Within vdW-DF3-opt1, Hf2ZnC (001) (space group Cmcm) (film 8.9 angstroms in thickness) is found to have a density of states within about 0.2 eV of the Fermi level of 0.541 states/eV per atom.
A sheet of Ti2SiAsTe2 (space group P-4m2) (3 layers thick) was studied in LDA, where its density of states within about 0.2 eV of the Fermi level equals 0.369 states/eV per atom.
Within HISS, Ba2YS3 (10-10) (space group P-3m1) (film 14.4 angstroms in thickness) is found to have a density of states within about 0.2 eV of the Fermi level of 0.231 states/eV per atom.
Within AM05, Sc2InN (001) (space group Cmcm) (film 6.7 angstroms in thickness) is found to have a density of states within about 0.2 eV of the Fermi level of 0.615 states/eV per atom.
HfWO4 (100) (space group I41md) (film 10.2 angstroms in thickness) was studied in r²SCAN+rVV10, where its density of states within about 0.2 eV of the Fermi level equals 0.269 states/eV per atom.
EuNiSi2 (001) (space group Cmcm) (film 4.0 angstroms in thickness) was studied in GGA-PBEsol (remark: not the ground state), where its density of states within about 0.2 eV of the Fermi level equals 1.477 states/eV per atom, its spin polarisation near the Fermi level equals 48.30 % and its largest spin moment on one atom equals 6.781 μB.
Within HSE06, the (010) surface of WPt5 (space group Cmmm) (5.9 Å film) is found to have a density of states within about 0.2 eV of the Fermi level of 0.849 states/eV per atom.
NbCuSn (010) (space group Pnma) (film 7.8 angstroms in thickness) was studied in GGA-PBEsol, where its density of states within about 0.2 eV of the Fermi level equals 0.571 states/eV per atom.
The (11-20) surface of AgCu3Ni2Sn2 (space group R-3m) (4.3 Å film) was studied in r²SCAN (remark: doubtful), where its density of states within about 0.2 eV of the Fermi level equals 0.456 states/eV per atom.
Within BEEF-vdW, LaGa2Ge2 (space group P-3m1) is found to have a density of states within about 0.2 eV of the Fermi level of 0.385 states/eV per atom.
Within r²SCAN, CuInGa3 (010) (space group P21/m) (film 7.8 angstroms in thickness) is found to have a density of states within about 0.2 eV of the Fermi level of 0.359 states/eV per atom.
Within HSE06, BaCuAlSi2 (space group I-4m2) is found to have a density of states within about 0.2 eV of the Fermi level of 0.167 states/eV per atom.
Within r²SCAN, La3PSe2 (010) (space group C2/m) (film 6.4 angstroms in thickness) is found to have a density of states within about 0.2 eV of the Fermi level of 0.387 states/eV per atom.
NbV5W4 (110) (space group P4/mmm) (film 8.6 angstroms in thickness) was studied in HSE06, where its density of states within about 0.2 eV of the Fermi level equals 0.676 states/eV per atom.
Within HSE06, WRuCu2Al6 (010) (space group Amm2) (film 4.3 angstroms in thickness) (remark: doubtful) is found to have a density of states within about 0.2 eV of the Fermi level of 0.241 states/eV per atom.
The (110) surface of NiSi (space group P4/mmm) (9.2 Å film) was studied in GGA-PBEsol, where its density of states within about 0.2 eV of the Fermi level equals 0.493 states/eV per atom.
The (100) surface of Ni2AuCu (space group I-4m2) (5.5 Å film) was studied in r²SCAN, where its density of states within about 0.2 eV of the Fermi level equals 0.832 states/eV per atom and its largest spin moment on one atom equals 0.807 μB.
A (110) film of YScAuAg (ca. 10 Å thick, outermost silver exchanged for zinc) was studied in HSE06, where its density of states within about 0.2 eV of the Fermi level equals 0.760 states/eV per atom.
Within LDA, Sc4Au3Ge (10-10) (space group R-3m) (film 5.5 angstroms in thickness) is found to have a density of states within about 0.2 eV of the Fermi level of 0.797 states/eV per atom.
rocksalt YSb (001) (film 18.4 angstroms in thickness) was studied in HSE06, where its density of states within about 0.2 eV of the Fermi level equals 0.053 states/eV per atom.
Within BEEF-vdW, Sr8Ca (space group I4/mmm) is found to have a density of states within about 0.2 eV of the Fermi level of 1.312 states/eV per atom.
Within MVS, Hf3PTe3 (010) (space group P21/m) (film 3.8 angstroms in thickness) is found to have a density of states within about 0.2 eV of the Fermi level of 0.403 states/eV per atom.
Within TM, a (10-10) film of FePt2 (about 15 Å thick) is found to have a density of states within about 0.2 eV of the Fermi level of 0.700 states/eV per atom, a spin polarisation near the Fermi level of -41.40 % and a largest spin moment on one atom of 3.308 μB.
Within LDA, Ag7Al3 (110) (space group Pmm2) (film 7.1 angstroms in thickness) (remark: doubtful) is found to have a density of states within about 0.2 eV of the Fermi level of 0.410 states/eV per atom.